{"formula": "Mo(HN(CH3)2)(N(CH3)2)2N adsorbed on Mo/N-terminated β-Mo2N(001)", "xc": "r2SCAN+rVV10//rev-vdW-DF2", "remark": "the same calculation in rev-vdW-DF2 missed its lab check", "formation energy relative to Mo(s), CH4(g), NH3(g) and H2(g) [eV]": 2.64}
{"formula": "reaction Mo((CH3)3CN)(N(CH3)2)2* → Mo(N(CH3)2)2* + (CH3)3CN* on Si-terminated tetragonal MoSi2(112)", "xc": "rev-vdW-DF2", "remark": "the barrier may be far too high, as the path may not begin at the reactant's lowest pose", "TS Mo···N distance (bond cleavage) [Å]": 2.28, "magnitude of the imaginary frequency at the transition state in the rigid-slab approximation [1/cm]": 140, "Bader charge on the adsorbate in the transition state (net) [e]": -1.96, "change in forward activation energy on including zero-point energy [eV]": -0.07}
{"formula": "HfSi (hafnium monosilicide)", "sg": "Pnma", "case": "(100) facet, outer planes as cut: Hf/Hf/Si/Si at depths of 0.0/1.0/1.9/2.5 Å, axes: 6.9 × 3.8 × 5.2 Å", "xc": "optB88-vdW//rev-vdW-DF2", "remark": "not checked against measurements", "work function [eV]": 3.90}
{"formula": "gas-phase DEA pathway from IrCl3(NH2) to the fragment anion NH2⁻ and its neutral counterpart IrCl3", "xc": "ωB97M-V//ωB97X-D3(BJ)", "remark": "not checked against measurements", "thermodynamic energy threshold E_thr at 0 K [eV]": 1.86}
{"formula": "lone cobalt adatom on suspended monolayer 1H-WSe2 with one W vacancy and its entire first Se coordination shell of six atoms also vacant", "xc": "r2SCAN+rVV10", "remark": "not checked against measurements; the empty opening is metastable; the atom falls into the opening, which then holds it; leaving the opening costs more", "E_b for penetration through the sheet, from the landing site [eV]": 0.00}
{"formula": "ThCr2Si2-type BaRh2As2", "sg": "I4/mmm", "case": "r2SCAN structure", "xc": "r2SCAN+SOC", "Fermi velocity averaged over the Fermi surface [×10⁵ m/s]": 4.84}
{"formula": "the gas-phase reaction MoO2Br2 + SiH(NH2)3 → MoH(O)2Br + SiBr(NH2)3", "case": "second reactant: a molecular model of a hydride on nitride; surface modeled: silicon nitride", "xc": "PW6B95-D3(BJ)//ωB97X-D3(BJ) (ωB97X-V for some structures)", "remark": "not checked against measurements; the saddle lies below the separated products; another of the model's groups binds in the highest saddle, which may lie too low", "298 K activation enthalpy for the singlet channel measured from the separated-reactant asymptote [kJ/mol]": 13.0}
{"formula": "EtSH adsorbed on bare Pt(111)", "case": "coverage 0.94 per nm², intact", "xc": "rev-vdW-DF2", "remark": "the same calculation in r2SCAN+rVV10 missed its lab check", "energy of adsorption, negative when adsorption is favorable [eV]": -1.50}
{"formula": "Al3Sc (scandium trialuminide)", "sg": "Pm-3m", "case": "freestanding 1.89 nm thick membrane with (111) surface orientation, made, slab of 8 atomic layers, ordered O adlayer (3.5 atoms/nm²) on the top surface", "xc": "PBEsol on rescaled r2SCAN geometries", "Fermi-level DOS normalized per conductor atom [states/(eV atom)]": 0.344}
{"formula": "otherwise Cl-passivated Si(001)-2×1 surface", "case": "reaction Cl* + H* → HCl(g) (recombinative desorption) at the two atoms of one dimer (Ge-Cl and Ge-H), 2.36 nm² surface cell", "xc": "HSE06-D3(BJ)//r2SCAN+rVV10", "remark": "r2SCAN+rVV10 missed its lab check on barriers", "activation barrier [eV]": 1.71, "backward barrier from the adsorbed products [eV]": 0.12, "overall kinetic barrier for reaction and desorption (largest cumulative climb between any state and a later one) [eV]": 2.07}
{"formula": "charge-compensated Nb-doped polar orthorhombic ZrO2 (Pca2_1) with Nb on 12.5% and vacancies on 3.12% of the cation sites", "case": "fully relaxed, one Zr27Nb4O64 SQS, uniform shift-across (SA) switching path through Pbcm, O passing through the cation planes", "xc": "HSE06 on r2SCAN+rVV10 geometries", "remark": "not checked against measurements", "energy barrier for polarization reversal [meV per formula unit]": 162.9}
{"formula": "adsorbed HCl on an isolated S-deficient MoS2 monolayer, one out of every 16 upper-face S atoms being absent", "case": "adsorbed as the whole molecule, 0.72 per square nanometre", "xc": "RPBE-D3//r2SCAN+rVV10", "remark": "not checked against measurements", "energy of adsorption, negative when adsorption is favorable [eV]": -0.30}
{"formula": "CHCHCHCHCHCH(a) → CHCHCHCHCHC(a) + H(a) on the Rh(111) facet", "xc": "rev-vdW-DF2", "remark": "not checked against measurements", "reaction energy for separately adsorbed reactants and products [eV]": -0.19}
{"formula": "W(OH)F4 + H → WF4 + H2O reaction with all species adsorbed on W(110)", "xc": "harmonic transition-state theory on RPBE//rev-vdW-DF2", "remark": "the saddle is only one stage's, and another may be higher; DFT didn't follow the whole path", "log10 of the forward rate constant in site⁻¹ s⁻¹ at 200 °C and unit coverages": -5.6, "log10 of the forward rate constant in site⁻¹ s⁻¹ at 300 °C and unit coverages": -2.3, "log10 of the forward rate constant in site⁻¹ s⁻¹ at 400 °C and unit coverages": 0.0, "300 °C reverse rate constant per site at unit coverages, log10(k/s⁻¹)": 3.1}
{"formula": "adsorbed CCH2CHC on Ru(0001)", "xc": "rev-vdW-DF2", "net adsorbate charge (Bader partitioning of the electron density) [e]": -0.89, "adsorbate-induced work function change, one adsorbate per 1.02 nm² [eV]": -0.47, "harmonic ν_max of the adsorbate [1/cm]": 3031}
{"formula": "free-standing (101) slab of polar orthorhombic (Pca21) Hf0.5Zr0.5O2 with 8 cation layers", "case": "polar along c, Hf and Zr ordered in alternate layers, positive face with 3 adsorbed H2O minus 1 H⁺, negative face with 3 adsorbed H2O plus 1 H⁺, all per 37 Å²", "xc": "r2SCAN+rVV10", "remark": "not checked against measurements", "average cation–OH bond length for 2-fold coordinated OH on the positive polar surface [Å]": 2.28, "avg. Bader partial charge of OH (bound to 2 cations, positive polar surface) [e]": -0.71, "average cation–OH bond length for 3-fold coordinated OH on the positive polar surface [Å]": 2.29, "avg. Bader partial charge of OH (bound to 3 cations, positive polar surface) [e]": -0.69, "d_avg(H2O–cation) for 1-coordinate H2O at the positive polar surface [Å]": 2.25, "average Bader charge of H2O coordinated to 1 cation on the positively polarized surface [e]": 0.00}
{"formula": "shorted MIM capacitor with a wurtzite AlN(0001) dielectric and Au(111) electrodes", "case": "monodomain ferroelectric 8 cation layers thick, fcc Au constrained to its in-plane lattice, abrupt interfaces", "xc": "self-consistent HSE06 on r2SCAN+rVV10 geometries", "remark": "not checked against measurements; the electrode is strained by up to 6.6%; a hybrid is unreliable in the metal", "E_⊥ in the film (normal to the film plane, negative if opposing P) [MV/cm]": -8.2}
{"formula": "borophosphosilicate glass with three B and two P to 14 Si (modelled as Si28B6P4O75)", "case": "reaction B-O + HCl → B-Cl + H-O of one molecule with one B-O bond, at one 1.35 Å bond picked for a low product, with the attacked B bonded to 3 O, and the leaving O to 1 B and 1 Si at an angle of 134° to the bond", "xc": "r2SCAN on r2SCAN+rVV10 geometries", "remark": "not checked against measurements; the glass is a bond-switching model", "insertion energy of the intact molecule from the gas phase to a site beside the bond in the empty glass [eV]": 0.24}
{"formula": "α-cristobalite SiO2(101) with 2.4 OSiMe3 and 2.4 OH per nm²", "case": "N atom (in a molecule with no bond to the surface; bonded to 2 C; accepting an H bond from O) of intact adsorbed pyridine, coverage 0.61 per nm²", "xc": "r2SCAN ΔSCF on r2SCAN+rVV10 geometries", "remark": "its lab check passed, but had no case like this; one of several forms of this termination", "N 1s BE (vs. E_vac of the adsorbate-free surface, one-point calibration to experiment) [eV]": 404.48}
{"formula": "electron-induced heterolytic cleavage MoHF5 → MoHF4⁺ + F⁻ with isomerization of the cation in the gas phase", "xc": "B2GP-PLYP-D3(BJ)//ωB97X-D3(BJ)", "remark": "not checked against measurements; lacks the spin-orbit correction", "thermodynamic energy threshold E_thr at 0 K [eV]": 9.41}
{"formula": "amorphous TiO2", "case": "reaction Ti-O + H2 → Ti-H + H-O of one molecule with one Ti-O bond, at one 2.22 Å bond picked as typical, with the attacked Ti bonded to 6 O, and the leaving O to 4 Ti at angles of 101°, 109° and 141° to the bond", "xc": "r2SCAN+rVV10", "remark": "a learned potential made the glass; includes a lasting rearrangement of the glass", "zero-point vibrational energy correction for the pre-reactive complex with respect to the separated molecule and glass [eV]": 0.17}
{"formula": "0.25 ML O(fcc)/Ir(111)-(2×2)", "case": "C atom (bonded to H and 2 C; C-C 1.38 to 1.48 Å) of intact adsorbed MgCp2, adsorbed at a surface density of 0.98 × 10¹⁴ per cm²", "xc": "r2SCAN ΔSCF on r2SCAN+rVV10 geometries", "remark": "its lab check passed, but had no case like this; partly dissociated, with a bond stretched by over 18%", "C 1s binding energy (referenced to the Fermi level, calibrated to one measured line) [eV]": 283.71}
{"formula": "CuAu-I ordered In0.5Ga0.5As", "case": "As vacancy, In and Ga in alternate (001) planes (the real alloy is mostly random), charge +1, atom: In with 3 As at 2.68 to 2.75 Å and 1 In at 3.04 Å, 2.1 Å from the defect", "xc": "PBEsol ΔSCF on r2SCAN geometries", "remark": "such values missed their lab check, which had only other elements; one k-point can split like atoms by about 0.3 eV; less sure, as charge may have moved towards the hole", "In 3d BE shift vs. pristine crystal [eV]": 0.11}
{"formula": "a-Ta2O5 with a surface OH coverage of 4.7 per nm²", "case": "reaction O-H* + Mo(cht)(CO)3 → O-Mo(CO)3(cht·H)* (Mo(cht)(CO)3 = tricarbonyl(cycloheptatriene)molybdenum), 1.27 nm² supercell", "xc": "r2SCAN+rVV10", "remark": "one patch of a glass that a learned potential made; the slab has a lower form", "H–C bond length of the newly formed bond in the product [Å]": 1.09, "Mo–O bond length of the newly formed bond in the product [Å]": 2.08}
{"formula": "an O vacancy with added H near the interface of amorphous SiO2 on amorphous InGaZnO4 (model 2)", "case": "0.5 Å into the amorphous InGaZnO4 from interface 2", "xc": "HSE06", "remark": "one site in one model; the passivant doesn't stay bonded at the defect", "net spin magnetic moment in charge state +3 [μB]": 0.00, "shortest bond distance from the H atom, to a neighbouring O, charge state +3 [Å]": 0.976, "net atomic charge on the H atom from IAO population analysis, charge state +3 [e]": 0.38}
{"formula": "ZrSiO4", "sg": "I41/amd", "case": "vacancy of O, charge +2, atom: O with 2 Si at 1.65 to 1.75 Å and 1 Zr at 2.33 Å, 4.2 Å from the defect", "xc": "PBEsol ΔSCF on r2SCAN geometries", "remark": "such values missed their lab check", "O 1s BE shift vs. pristine crystal [eV]": 1.68}
{"formula": "gas-phase reaction Ru(C2H5)Cp(CO)2 + SiH(OSiH3)3 → Ru(Si(OSiH3)3)Cp(CO)2 + C2H6", "case": "second reactant: a molecular model of a hydride; surface modeled: silica", "xc": "r2SCAN-D4//ωB97X-D3(BJ)", "remark": "not checked against measurements; part of the path wasn't followed, so the barrier may be higher; a far lower saddle may exist", "298 K activation enthalpy for the singlet channel measured from the separated-reactant asymptote [kJ/mol]": 100.1}
{"formula": "Ti5Si3 (pentatitanium trisilicide)", "sg": "P6_3/mcm", "case": "vacancy-mediated migration of Na, substituting for Ti, as a complex with a vacant Ti site", "xc": "PBEsol on r2SCAN geometries", "remark": "not checked against measurements; activation energies built on it missed their lab check", "energy barrier for migration parallel to [001] [eV]": 2.76, "upper bound on the 3D migration barrier [eV]": 3.34, "maximum saddle-point energy of the dopant-moving jumps, with the lowest dopant–vacancy pair as zero [eV]": 1.16}
{"formula": "gas-phase reaction WFCl5 → WCl5 + F", "xc": "r2SCAN-D4//PBE0-D3(BJ)", "remark": "spin-orbit coupling is treated only roughly", "bond dissociation enthalpy (BDE) at 298 K [kJ/mol]": 400.9}
{"formula": "w-aluminum nitride", "case": "Al-on-N antisite, charge +3, spin 1/2, about C1 symmetry, nucleus: Al with 3 N at 1.79 to 1.94 Å and 1 Al at 2.31 Å, 2.31 Å from the atom with the most spin", "xc": "PBEsol on HSE06 geometries", "remark": "this charge is never the stable one", "quadrupole coupling constant C_Q(²⁷Al) [MHz]": -18.0, "local spin population from Voronoi analysis [electrons]": 0.166}
{"formula": "monoclinic hafnium oxide", "sg": "P2_1/c", "case": "interstitial H atom adjacent to an interstitial H atom, charge +1, spin 1/2, about C1 symmetry, nucleus: Hf with 7 O at 2.06 to 2.25 Å, 3.2 Å from the atom with the most spin", "xc": "DD-PBE0 on HSE06 geometries", "remark": "this charge is never the stable one", "local spin population from Voronoi analysis [electrons]": 0.153}
{"formula": "amorphous InGaZnO4 (cooled at 270 K/ps)", "case": "O atom (bonded to 1 In and 2 Ga at 1.86 to 2.14 Å), defect-free, quenched sample 2", "xc": "r2SCAN", "remark": "such values missed their lab check; a learned potential made the glass", "oxygen-17 quadrupolar coupling C_Q [MHz]": 5.21, "EFG asymmetry parameter η": 0.67}